First-principles data

crystal, symmetry, system, theory, remark, result
Rh_4/m-HfO₂(1̄11) with 2.3 terminal OH/nm² and 2.3 bridging OH/nm², -, "most stable configuration found, no reaction with the surface", r²SCAN+rVV10, this method missed its lab check; may include a change of the surface itself; rests on an intact structure that is metastable against reacting with the surface, energy gain per atom on clustering of isolated adatoms (positive if clustering is favourable) 0.65 eV; dissociation energy for loss of one atom as an isolated adatom 1.40 eV
rutile GeO2, P42/mnm, "Ni on Ge's site, charge -1, spin 1/2, about D2h symmetry, nucleus: Ni with 6 O at 1.88 to 2.00 Å, part of the defect and with the most spin", PBEsol on HSE06 geometries, not checked against measurements, nickel-61 quadrupolar coupling constant CQ -52.0 MHz
single interstitial Ru atom in a-La₂O₃, -, "energetically preferred site of each cell, arithmetic mean over cells", HSE06 on r²SCAN geometries, not checked against measurements; a learned potential made the glass, charge-state transition level (3+/4+) referenced to the VBM 1.50 eV; charge-state transition level (2+/3+) referenced to the VBM 2.41 eV; charge-state transition level (+/2+) referenced to the VBM 3.21 eV
RuTi, Pm-3m, "Re migration by the vacancy mechanism, on Ti's site, paired with a vacancy of Ti", PBEsol on r²SCAN geometries, not checked against measurements; may not be converged with the cell's size, "vacancy–solute binding energy, positive for attraction 0.24 eV"
Al(CH₃)₂Cl₂(a) → Al(CH₃)Cl₂(a) + CH₃(a) at the Al-terminated NiAl(100) surface, -, -, RPBE//rev-vdW-DF2, "the barrier may be too low, as DFT didn't follow the whole path", activation energy from the adsorbed reactant 0.54 eV
amorphous InGaZnO₄ with an amorphous HfO₂ overlayer, -, Hf atom (bonded to 8 O at 2.09 to 2.75 Å; 1.8 Å from the defect's centre; 1.2 Å into the amorphous HfO2 from the interface) at an O vacancy (charge +2; 1.9 Å into the amorphous HfO2 from the interface) in a stack, PBEsol ΔSCF on HSE06 geometries, atoms' shifts narrowly missed their lab check; one small model of the interface; includes a wider rearrangement of the stack; atoms move off their sites; the defect has rebonded away from its first site; the frozen core made Hf's shifts 21% too large in test molecules, ΔEB(Hf 4f) referenced to the average line position inside the a-HfO₂ layer without the defect 0.36 eV; ΔE_init(Hf 4f) relative to the mean binding energy inside defect-free a-HfO₂ 0.43 eV; final-state shift ΔEFS(Hf 4f) vs. the mean line inside a-HfO₂ without the defect -0.07 eV
hexagonal GaN, "P6₃mc, hexagonal", "Cd replacing Ga at an edge-type threading dislocation with an a-type Burgers vector, Burgers vector 1/3⟨11-20⟩, line along [0001], glide plane (1-100), core structure: 8 ring, one defect per 10.4 Å of line", r²SCAN, not checked against measurements, "charge transition level ε(0/-1) at the dislocation core, relative to the bulk VBM 0.71 eV; 0/-1 charge-state transition energy in the bulk crystal, away from the dislocation, referenced to the bulk valence band edge 0.22 eV"
reaction Ni(dmap)2* → Ni(CH3N(CH3)CHCH(CH3)O)(dmap)* + H* on Ni/Si-terminated NiSi(111), -, dmap: 1-dimethylamino-2-propoxide, RPBE//rev-vdW-DF2, "the barrier may be far too high, as the path may not begin at the reactant's lowest pose", "activation energy from the adsorbed reactant 2.57 eV; Ea,app (from the gas-phase reactant) -0.16 eV"
"In-Ga-Zn oxide (amorphous, 1:3:2 metal atomic ratio)", -, "mean spectrum of 8 random O atoms, sample 6, generated by quenching, no defect introduced, smeared by 1 eV, energy axis anchored to the peak position measured for ZnO", r²SCAN with a full core hole, not checked against measurements; a learned potential made the glass, height of the only peak in the O K-edge absorption cross-section 1.14 Mb
zinc blende AlN co-doped with 12.5% Mg and 4.17% W on the cation sites, -, "fully relaxed, single Al₄₀Mg₆W₂N₄₈ SQS", r²SCAN, not checked against measurements, lattice parameter a 4.431 angstrom
orthorhombic SiTi, "Pnma, orthorhombic", "bound S–vacancy pair, with the vacancy on the Ti site,, S coordinated by 1 Si + 4 Ti, Si host atoms displaced from ideal positions, incl. vacancy formation energy, references: gaseous S₂ for S, pure Ti for the removed atom", RPBE on rescaled r²SCAN geometries, not checked against measurements, solution energy without ZPE correction 2.76 eV; solution energy with zero-point vibrational energy (ZPVE) evaluated at the r2SCAN level 2.79 eV
first transition state in the aqueous cleavage of the Si-O bond of Si(CH3)2-O in the ring Si(CH3)2O(SiH2O) (a cluster model of a low-k organosilicate) by HF, -, "3 further explicit waters, etchant at 1 mol/L, associative path; at this point: Si-F forms and H transfer", ωB97M-V/SMD//B3LYP-D4, a structure keeps a stray imaginary mode, Wiberg bond order between the central Si and the leaving O 0.58; IAO atomic charge at the Si centre 1.68 e; net atomic charge of the leaving O from IAO population analysis -1.06 e; WBI of the forming Si–F bond 0.16
gallium substituting for silicon near the interface of amorphous SiO₂ on amorphous InGaZnO₄, -, "at a depth of 1.0 Å in amorphous SiO₂ from interface 2, 4-fold coordinated by O", HSE06, one site in one model; involves a charge at which the stack's own anions bond to each other; this method missed its lab check, effective correlation energy U for defect charge q = 0 -0.94 eV
GeS₂ glass, -, "one H2O molecule, diffusion bottleneck in a single cell, its center 2.58 Å from the closest atom of the guest-free glass, closest contact d(H–S) = 2.44 Å", transition-state theory on r²SCAN+rVV10, "not checked against measurements; a learned potential made the glass; may hold only below about 10^3 Pa; what the saddle joins is unconfirmed; the barrier is only a lower bound for its path; one of the path's saddles is unconfirmed, so the barrier may be too low; a lower path may be missing; uncertain by an order of magnitude or more; a real film may be far more permeable", common logarithm of that cell's permeation coefficient in mol/(m s Pa) for a dilute gas at 25 °C -17.4
product complex of the gas-phase protolysis TaCp(CO)4 + HBr → TaBr(CO)4 + CpH, -, 2S+1 = 1, ωB97X-D3(BJ), -, relative entropy at 298 K and 1 bar (vs. separated reactants) -143.9 J/(mol K); Hirshfeld charge of the first reactant fragment 0.26 e
surface reaction SiH₃N(C(CH₃)(NCH₃))(CH₃)(ads) → Me-amd(ads) + SiH₃(ads) on CoSi₂(110) (Co/Si termination), -, "Me-amd: N,N'-dimethylacetamidinate", harmonic transition-state theory on RPBE//rev-vdW-DF2, it probably has a faster way to split; DFT didn't follow the whole path, "lg(k_rev/s⁻¹) at 300 °C, site-normalised, unit coverages -4.5; log10 γ at 300 °C, γ = reaction probability per gas-surface collision -14.1"